Computed values

Compound & Space group & Case & Method & Remark & Result \\
\hline
tetragonal Co$_{2}$Pt & I4/mmm & (110)-oriented surface, 3.7 Å film & BEEF-vdW & doubtful: it includes the strain energy of another functional's geometry & specific surface energy 2.1 J m-2 \\
tetragonal LaLuCu$_{2}$O$_{2}$Se$_{2}$ & P4mm & arsenic dopant on a selenium site (As$_\text{Se}$) (site 2 of 2), 1 in 8 & SOGGA11 & doubtful: it includes the strain energy of another functional's geometry & substitutional energy 1.1 eV \\
Li4CuNBr2 & Immm & (100) surface, 7.3 Å film & r2SCAN+D4 & - & electron affinity (EA) 2.8 eV \\
orthorhombic VGaO$_{3}$ & Cmcm & - & DFT (PBEsol) & not the ground state & atomic volume 10 Å³ per atom \\
monoclinic Ga$_{4}$As$_{3}$Sb & Cm & aluminum dopant on a gallium site (Al$_\text{Ga}$) (site 3 of 8), 1 in 24 & r2SCAN meta-GGA & - & a-axis length 7.087 Å; b 4.093 Å; c lattice constant 26.87 Å; average nearest-neighbor distance at the 4-coordinate dopant site 2.482 Å; ΔV$_{atom}$/V$_{atom}$ 0.013 % \\
monoclinic BaCuBiTe$_{3}$ & P2$_{1}$/m & (010)-oriented surface, 8.8 Å film & WC & - & electron affinity (EA) 3.0 eV \\
hexagonal SnAt$_{2}$ & P6$_{3}$mc & two-dimensional crystal, 2 layers & TASK & - & ionization potential 5.5 eV \\
NaCa2AgBr6 & R3 & Lu substituting for Ca (site 1 of 2), 1 in 6 & vdW-DF-C09 & doubtful: it includes the strain energy of another functional's geometry & substitutional energy 2.6 eV \\
orthorhombic Ag$_{3}$AuS$_{2}$ & Ibam & (010)-oriented surface, 12.7 Å film & HSE06 hybrid DFT & - & computed lowest direct bandgap 2.369 eV \\
trigonal BaOsFeO$_{6}$ & P312 & neutral fluorine interstitial (F$_\text{i}$), 27-atom cell & r2SCAN meta-GGA & doubtful & maximum host-atom displacement Δr$_{max}$ 0.877 Å \\
WNi2 & Immm & (110) surface, 6.4 Å film & DFT (PBEsol) & - & electron work function 5.1 eV \\
orthorhombic Cd$_{5}$S$_{3}$Se$_{2}$ & Imm2 & (010)-oriented surface, 10.5 Å film & PBEsol+D3(BJ) & - & ionization potential 5.8 eV \\
monoclinic Mg$_{2}$IrZn$_{2}$ & C2/c & - & r2SCAN meta-GGA & - & a-axis length 9.697 Å; b 4.842 Å; c lattice constant 7.053 Å \\
orthorhombic BaH$_{2}$TeO$_{2}$F$_{4}$ & Pmn2$_{1}$ & - & DFT (PBEsol) & doubtful & CBM effective mass 1.87 m_0 \\
Mg3CdZn3O7 & Cm & neutral Mg vacancy (site 1 of 3), 28-atom cell & HSEsol & - & computed HOMO-LUMO gap 0.884 eV; maximum local spin moment 0.452 μ_B \\
Si7C & Pm & Mg substituting for Si (site 2 of 7), 1 in 28 & r2SCAN meta-GGA & - & a-axis length 6.152 Å; b 3.617 Å; c lattice constant 6.139 Å; mean separation between the doped site and its nearest neighbour (NN) 2.081 Å; ΔV$_{atom}$/V$_{atom}$ -1.498 % \\
tetragonal Ti$_{2}$CoIrAs$_{2}$ & P$\bar{4}$m2 & - & SevenNet-l3i5+D3(BJ) (machine-learned potential) & - & G$_{VRH}$ 43.73 GPa; modulus of elasticity (Hill average) 118.8 GPa; excess enthalpy over a mechanical mixture of F$\bar{4}$3m TiIrAs and F$\bar{4}$3m TiCoAs 0.303 meV atom⁻¹; Poisson's ratio ν$_{H}$ in the Hill approximation 0.359; polycrystalline longitudinal elastic wave velocity v$_{l}$ 4.801 km s⁻¹; speed of sound (shear waves, polycrystal) 2.252 km s⁻¹ \\
monoclinic NbWGe$_{4}$ & C2/m & (110)-oriented surface, 6.2 Å film & DFT-LDA & - & computed electronic band gap 0.0 eV \\
tetragonal AuCu$_{2}$Zn & I4/mmm & (100)-oriented surface, 3.8 Å film & r2SCAN meta-GGA & doubtful: the k-mesh, or the interpolation on it, may be too coarse & N(E) within ~0.2 eV of E$_{F}$ 0.423 states/eV per atom \\
rhombohedral CaLa$_{2}$HfO$_{6}$ & R3 & bismuth dopant on a hafnium site (Bi$_\text{Hf}$), 1 in 4 & WC & doubtful: it includes the strain energy of another functional's geometry & substitutional energy 8.8 eV \\
monoclinic Ti$_{3}$C$_{2}$O & C2/m & neutral titanium vacancy (V$_\text{Ti}$) (site 2 of 2), 36-atom cell & r2SCAN meta-GGA & - & average nearest-neighbor outward relaxation at the defect site 0.084 Å; maximum host-atom displacement Δr$_{max}$ 0.125 Å \\
tetragonal RbClF & I4/mmm & (100)-oriented surface, 7.9 Å film & HSE06 hybrid DFT & - & mean nearest-neighbour distance 2.351 Å; extent of the slab's atomic coordinates along the surface normal 5.926 Å; minimum nearest-neighbour distance 2.015 Å \\
orthorhombic ScPt$_{2}$ & Fddd & - & r2SCAN-L & - & N(E) within ~0.4 eV of E$_{F}$ 0.342 states/eV per atom \\
orthorhombic Sr$_{2}$SnS$_{3}$Se & Ama2 & neutral selenium vacancy (V$_\text{Se}$), 28-atom cell, from the pure elements & HSE06 hybrid DFT & - & E$_{form}$ 1.8 eV \\